## cyclo[C(CH(CH3)2)CH(O)CHC(CH2)CHCH]_ad + O_ad → cyclo[C(C(CH3)2)CH(O)CHC(CH2)CHCH]_ad + OH_ad on the (0001) surface of Ru
harmonic transition-state theory on rev-vdW-DF2 results
remark: this method missed its lab check on barriers
log10 of the forward rate constant in s⁻¹ (200 °C, per site at unit coverages): -3.3
log10 of the forward rate constant in s⁻¹ (300 °C, per site at unit coverages): -0.4
log10 of the forward rate constant in s⁻¹ (400 °C, per site at unit coverages): 1.7
log10 of the backward rate constant in s⁻¹ (300 °C, per site at unit coverages): 5.3

## dissociation of adsorbed BF3 into adsorbed BF2 and F on Mo(111)
harmonic transition-state theory on r²SCAN+rVV10//rev-vdW-DF2 results
remark: the same calculation in rev-vdW-DF2 missed its lab check on barriers
log10 of the forward rate constant in s⁻¹ (200 °C): 9.3
log10 of the forward rate constant in s⁻¹ (300 °C): 10.0
log10 of the forward rate constant in s⁻¹ (400 °C): 10.5
log10 of the backward rate constant in s⁻¹ (300 °C, per site at unit coverages): 10.9
log10 of the reaction probability per collision from the gas (300 °C): 0.0

## reaction Ru(EtCp)* → Ru* + (EtCp)* on Ru/Si-terminated CsCl-type RuSi(110)
harmonic transition-state theory on optB88-vdW//rev-vdW-DF2 results
remark: the same calculation in rev-vdW-DF2 missed its lab check on barriers
log10 of the forward rate constant in s⁻¹ (200 °C): -10.8
log10 of the forward rate constant in s⁻¹ (300 °C): -6.7
log10 of the forward rate constant in s⁻¹ (400 °C): -3.8
log10 of the backward rate constant in s⁻¹ (300 °C, per site at unit coverages): 8.9

## ligand dissociation Al(N(CH3)2)2Br(ad) → Al(N(CH3)2)Br(ad) + N(CH3)2(ad) on Al3Ta(110) (Al-terminated)
harmonic transition-state theory on r²SCAN+rVV10//rev-vdW-DF2 results
remark: the same calculation in rev-vdW-DF2 missed its lab check on barriers
log10 of the forward rate constant in s⁻¹ (200 °C): 2.3
log10 of the forward rate constant in s⁻¹ (300 °C): 4.2
log10 of the forward rate constant in s⁻¹ (400 °C): 5.6
log10 of the backward rate constant in s⁻¹ (300 °C, per site at unit coverages): 7.0
log10 of the reaction probability per collision from the gas (300 °C): 0.0

## cyclo[CCH2CH2CHCHCH2CH2CH]_ads → cyclo[CCH2CH2CCHCH2CH2CH]_ads + H_ads at the iridium (211) surface
harmonic transition-state theory on rev-vdW-DF2 results
remark: this method missed its lab check on barriers
log10 of the forward rate constant in s⁻¹ (200 °C): 11.1
log10 of the forward rate constant in s⁻¹ (300 °C): 11.4
log10 of the forward rate constant in s⁻¹ (400 °C): 11.6
log10 of the backward rate constant in s⁻¹ (300 °C, per site at unit coverages): 7.4

## dissociation of adsorbed AlClI into adsorbed AlCl and I on the Al/Co-terminated CoAl(110) surface
harmonic transition-state theory on optB88-vdW//rev-vdW-DF2 results
remark: the same calculation in rev-vdW-DF2 missed its lab check on barriers; a bond is so stretched that an adsorbate may be little more than its pieces
log10 of the forward rate constant in s⁻¹ (200 °C): 10.8
log10 of the forward rate constant in s⁻¹ (300 °C): 11.2
log10 of the forward rate constant in s⁻¹ (400 °C): 11.4

## NiCl2* + SiCl3* → NiCl* + SiCl4* step on the (111) surface of NiSi with mixed Ni/Si termination
harmonic transition-state theory on rev-vdW-DF2 results
remark: this method missed its lab check on barriers; a lower minimum lies just before the saddle; further bonds break past the saddle
log10 of the forward rate constant in s⁻¹ (200 °C, per site at unit coverages): 4.7
log10 of the forward rate constant in s⁻¹ (300 °C, per site at unit coverages): 6.2
log10 of the forward rate constant in s⁻¹ (400 °C, per site at unit coverages): 7.4

## the reaction TaH3Cp2* → TaH2Cp2* + H* on Si-terminated TaSi2(10-12)
harmonic transition-state theory on RPBE//rev-vdW-DF2 results
remark: it probably has a faster way to split
log10 of the forward rate constant in s⁻¹ (200 °C): 8.9
log10 of the forward rate constant in s⁻¹ (300 °C): 9.5
log10 of the forward rate constant in s⁻¹ (400 °C): 9.9
log10 of the backward rate constant in s⁻¹ (300 °C, per site at unit coverages): 2.9
log10 of the reaction probability per collision from the gas (300 °C): -8.3

## dissociation of adsorbed CH2NC(CH3)NC into adsorbed CHNC(CH3)NC and H on Ni(111)
harmonic transition-state theory on r²SCAN+rVV10//rev-vdW-DF2 results
remark: the same calculation in rev-vdW-DF2 missed its lab check on barriers
log10 of the forward rate constant in s⁻¹ (200 °C): 9.7
log10 of the forward rate constant in s⁻¹ (300 °C): 10.3
log10 of the forward rate constant in s⁻¹ (400 °C): 10.7
log10 of the backward rate constant in s⁻¹ (300 °C, per site at unit coverages): 7.5

## MoF5(a) → MoF4(a) + F(a) on the Si-terminated (112) face of the tetragonal polymorph of MoSi2
harmonic transition-state theory on RPBE//rev-vdW-DF2 results
remark: further bonds break past the saddle
log10 of the forward rate constant in s⁻¹ (200 °C): 10.5
log10 of the forward rate constant in s⁻¹ (300 °C): 10.9
log10 of the forward rate constant in s⁻¹ (400 °C): 11.2
log10 of the backward rate constant in s⁻¹ (300 °C, per site at unit coverages): 1.0
log10 of the reaction probability per collision from the gas (300 °C): 0.0

## the reaction Ta(CH3)3Cl2* → Ta(CH3)2Cl2* + CH3* on N-terminated ε-TaN(10-11)
harmonic transition-state theory on rev-vdW-DF2 results
remark: this method missed its lab check on barriers; it probably has a faster way to split; further bonds break past the saddle
log10 of the forward rate constant in s⁻¹ (200 °C): 12.2
log10 of the forward rate constant in s⁻¹ (300 °C): 12.4
log10 of the forward rate constant in s⁻¹ (400 °C): 12.5
log10 of the backward rate constant in s⁻¹ (300 °C, per site at unit coverages): 2.0
log10 of the reaction probability per collision from the gas (300 °C): 0.0

## the reaction Ti(CH3CH(CH3)O)2N* + H* → Ti(CH3CH(CH3)O)N* + CH3CH(CH3)OH* on N/Ti-terminated TiN(100)
harmonic transition-state theory on RPBE//rev-vdW-DF2 results
remark: the saddle is only one stage's, and another may be higher; DFT didn't follow the whole path
log10 of the forward rate constant in s⁻¹ (200 °C, per site at unit coverages): -7.0
log10 of the forward rate constant in s⁻¹ (300 °C, per site at unit coverages): -3.6
log10 of the forward rate constant in s⁻¹ (400 °C, per site at unit coverages): -1.1

## surface reaction CH3CH2OH(ads) + Cl(ads) → CH3CH2O(ads) + HCl(ads) on W(110)
harmonic transition-state theory on optB88-vdW//rev-vdW-DF2 results
remark: the same calculation in rev-vdW-DF2 missed its lab check on barriers; a lower path, on which other bonds change too, may exist
log10 of the forward rate constant in s⁻¹ (200 °C, per site at unit coverages): 1.4
log10 of the forward rate constant in s⁻¹ (300 °C, per site at unit coverages): 3.7
log10 of the forward rate constant in s⁻¹ (400 °C, per site at unit coverages): 5.2
log10 of the backward rate constant in s⁻¹ (300 °C, per site at unit coverages): 9.1

## Al/Ni-terminated NiAl(110): Al(Me-amd)I2* -> AlI2* + Me-amd*, Me-amd: N,N'-dimethylacetamidinate
harmonic transition-state theory on optB88-vdW//rev-vdW-DF2 results
remark: the same calculation in rev-vdW-DF2 missed its lab check on barriers
log10 of the forward rate constant in s⁻¹ (200 °C): 8.6
log10 of the forward rate constant in s⁻¹ (300 °C): 9.3
log10 of the forward rate constant in s⁻¹ (400 °C): 9.8
log10 of the backward rate constant in s⁻¹ (300 °C, per site at unit coverages): 11.0
log10 of the reaction probability per collision from the gas (300 °C): 0.0

## reaction Ir(EtCp)(cod)* → Ir(EtCp)* + cod* on Si-terminated IrSi(011) (axes b < a < c), cod: 1,5-cyclooctadiene
harmonic transition-state theory on RPBE//rev-vdW-DF2 results
remark: the path may rise further; the barrier may be far too high, as the path may not begin at the reactant's lowest pose; only an estimate, as no saddle converged; the reactant is unbound in this method, so this means little
log10 of the forward rate constant in s⁻¹ (200 °C): 7.5
log10 of the forward rate constant in s⁻¹ (300 °C): 8.3
log10 of the forward rate constant in s⁻¹ (400 °C): 8.8

## the reaction chain-C6* → 2 CCC* on Si-terminated CoSi2(111), chain-C6: a chain of bare carbon atoms
harmonic transition-state theory on rev-vdW-DF2 results
remark: this method missed its lab check on barriers; the surface itself rearranges; a much lower path may exist
log10 of the forward rate constant in s⁻¹ (200 °C): -8.8
log10 of the forward rate constant in s⁻¹ (300 °C): -4.8
log10 of the forward rate constant in s⁻¹ (400 °C): -2.0
log10 of the backward rate constant in s⁻¹ (300 °C, per site at unit coverages): 5.3

## surface decomposition of TiF4* to TiF3* + F* on the Si termination of TiSi2(111) in the C54 phase
harmonic transition-state theory on rev-vdW-DF2 results
remark: this method missed its lab check on barriers; an earlier saddle may be higher
log10 of the forward rate constant in s⁻¹ (200 °C): 9.8
log10 of the forward rate constant in s⁻¹ (300 °C): 10.1
log10 of the forward rate constant in s⁻¹ (400 °C): 10.3
log10 of the backward rate constant in s⁻¹ (300 °C, per site at unit coverages): 8.8
log10 of the reaction probability per collision from the gas (300 °C): -3.2

## reaction Pt(CH2)(CH3)2(Cp)* → Pt(CH3)2(Cp)* + CH2* on Si-terminated PtSi(011) (axes b < a < c)
harmonic transition-state theory on RPBE//rev-vdW-DF2 results
log10 of the forward rate constant in s⁻¹ (200 °C): 2.0
log10 of the forward rate constant in s⁻¹ (300 °C): 4.0
log10 of the forward rate constant in s⁻¹ (400 °C): 5.5
log10 of the backward rate constant in s⁻¹ (300 °C, per site at unit coverages): 6.6

## C4* (star) → CCC* + C* on Rh(211), star-C4: three bare carbon atoms around a fourth
harmonic transition-state theory on optB88-vdW//rev-vdW-DF2 results
remark: the same calculation in rev-vdW-DF2 missed its lab check on barriers
log10 of the forward rate constant in s⁻¹ (200 °C): 8.4
log10 of the forward rate constant in s⁻¹ (300 °C): 9.2
log10 of the forward rate constant in s⁻¹ (400 °C): 9.9
log10 of the backward rate constant in s⁻¹ (300 °C, per site at unit coverages): -1.5

## SiH3F(a) → SiH3(a) + F(a) on the Si-terminated (110) face of Mo3Si
harmonic transition-state theory on optB88-vdW//rev-vdW-DF2 results
remark: the same calculation in rev-vdW-DF2 missed its lab check on barriers
log10 of the forward rate constant in s⁻¹ (200 °C): 7.0
log10 of the forward rate constant in s⁻¹ (300 °C): 8.0
log10 of the forward rate constant in s⁻¹ (400 °C): 8.7
log10 of the backward rate constant in s⁻¹ (300 °C, per site at unit coverages): 9.9
log10 of the reaction probability per collision from the gas (300 °C): 0.0

## the reaction MoOCl4* → MoCl4* + O* on Si-terminated Mo5Si3(110)
harmonic transition-state theory on rev-vdW-DF2 results
remark: this method missed its lab check on barriers; it probably has a faster way to split; further bonds break past the saddle
log10 of the forward rate constant in s⁻¹ (200 °C): 9.7
log10 of the forward rate constant in s⁻¹ (300 °C): 10.2
log10 of the forward rate constant in s⁻¹ (400 °C): 10.6
log10 of the reaction probability per collision from the gas (300 °C): 0.0

## the reaction Al(acac)(CH3)* → Al(CH3)* + acac* on Cu(111), acac: acetylacetonate
harmonic transition-state theory on RPBE//rev-vdW-DF2 results
log10 of the forward rate constant in s⁻¹ (200 °C): -9.0
log10 of the forward rate constant in s⁻¹ (300 °C): -5.0
log10 of the forward rate constant in s⁻¹ (400 °C): -2.3
log10 of the backward rate constant in s⁻¹ (300 °C, per site at unit coverages): 11.4

## the reaction CH3NH2* → CH3* + NH2* on Co/Si-terminated CoSi(100)
harmonic transition-state theory on rev-vdW-DF2 results
remark: this method missed its lab check on barriers; only an estimate, as no saddle converged
log10 of the forward rate constant in s⁻¹ (200 °C): -4.6
log10 of the forward rate constant in s⁻¹ (300 °C): -1.6
log10 of the forward rate constant in s⁻¹ (400 °C): 0.5
log10 of the backward rate constant in s⁻¹ (300 °C, per site at unit coverages): -5.3
log10 of the reaction probability per collision from the gas (300 °C): -6.5

## the reaction Al(CH3)2Cl* + RuCl2(CO)3* → Al(CH3)2Cl2* + RuCl(CO)3* on Al-terminated RuAl(100)
harmonic transition-state theory on RPBE//rev-vdW-DF2 results
remark: close to its periodic image, so may depend on the cell's size; no saddle, as the path falls straight to the products
log10 of the forward rate constant in s⁻¹ (200 °C, per site at unit coverages): 7.6
log10 of the forward rate constant in s⁻¹ (300 °C, per site at unit coverages): 8.4
log10 of the forward rate constant in s⁻¹ (400 °C, per site at unit coverages): 8.9
log10 of the backward rate constant in s⁻¹ (300 °C, per site at unit coverages): 8.7

## dissociation of adsorbed AlH2(CH2CHCH2) into adsorbed AlH(CH2CHCH2) and H on the Al/Ir-terminated IrAl(110) surface
harmonic transition-state theory on RPBE//rev-vdW-DF2 results
remark: a bond is so stretched that an adsorbate may be little more than its pieces
log10 of the forward rate constant in s⁻¹ (200 °C): 10.2
log10 of the forward rate constant in s⁻¹ (300 °C): 10.5
log10 of the forward rate constant in s⁻¹ (400 °C): 10.8

## WOI3(a) → WOI2(a) + I(a) on the Si-terminated (112) face of the tetragonal polymorph of WSi2
harmonic transition-state theory on r²SCAN+rVV10//rev-vdW-DF2 results
remark: the same calculation in rev-vdW-DF2 missed its lab check on barriers; the surface itself rearranges
log10 of the forward rate constant in s⁻¹ (200 °C): 12.4
log10 of the forward rate constant in s⁻¹ (300 °C): 12.4
log10 of the forward rate constant in s⁻¹ (400 °C): 12.3
log10 of the backward rate constant in s⁻¹ (300 °C, per site at unit coverages): 6.8

## dissociation of adsorbed RhHCl2 into adsorbed RhCl2 and H on the Al/Rh-terminated RhAl(110) surface
harmonic transition-state theory on optB88-vdW//rev-vdW-DF2 results
remark: the same calculation in rev-vdW-DF2 missed its lab check on barriers
log10 of the forward rate constant in s⁻¹ (200 °C): 10.0
log10 of the forward rate constant in s⁻¹ (300 °C): 10.6
log10 of the forward rate constant in s⁻¹ (400 °C): 10.9
log10 of the backward rate constant in s⁻¹ (300 °C, per site at unit coverages): 8.2

## the reaction TiI4* + SiH3* → TiI3* + SiH3I* on Si/Ti-terminated Ti5Si3(0001)
harmonic transition-state theory on RPBE//rev-vdW-DF2 results
remark: its magnetic state may differ from rev-vdW-DF2's; the program warned about an electronic state
log10 of the forward rate constant in s⁻¹ (200 °C, per site at unit coverages): 2.6
log10 of the forward rate constant in s⁻¹ (300 °C, per site at unit coverages): 4.3
log10 of the forward rate constant in s⁻¹ (400 °C, per site at unit coverages): 5.5

## CHCCHCHC* → CCHCHC* + CH* reaction on aluminum-terminated γ-TiAl(110)
harmonic transition-state theory on r²SCAN+rVV10//rev-vdW-DF2 results
remark: the same calculation in rev-vdW-DF2 missed its lab check on barriers; the slab's lower magnetic state isn't used
log10 of the forward rate constant in s⁻¹ (200 °C): 8.0
log10 of the forward rate constant in s⁻¹ (300 °C): 9.0
log10 of the forward rate constant in s⁻¹ (400 °C): 9.7
log10 of the backward rate constant in s⁻¹ (300 °C, per site at unit coverages): 3.3